Calculations on a bilayer with GaSe on top of BiTeBr with r2SCAN+rVV10 yield an interface dipole of -0.037 eV.